{"formula": "clean (0001) surface of ruthenium", "case": "reaction Ru(tmm)(CO)3 → C7H5O3Ru* + H* (by C-H scission; Ru(tmm)(CO)3 = tricarbonyl(trimethylenemethane)ruthenium) at a full inhibitor layer of 1,3-diisopropylimidazol-2-ylidene (bound by IiPr → C9H15N2* + ½ H2; 1.9 per nm²), less one molecule per cell,, in-plane cell area 1.57 nm²", "xc": "r²SCAN+rVV10", "remark": "other bonds change too", "Bader charge of the reacting Ru atom at the transition state [e]": 0.09, "Bader charge of the reacting C atom at the transition state [e]": -0.36, "Bader charge of the reacting H atom at the transition state [e]": -0.05}